RPBE predicts that Pd migration along the fcc Rh Σ11 (113)[1-10] symmetric tilt GB (remark: the same calculation in r2SCAN missed its lab check) has a ΔE_sub of Pd relative to the most stable Pd state there of 0.00 eV and an energy of the Pd_Rh–V_Rh pair relative to the most stable Pd state there of 1.31 eV.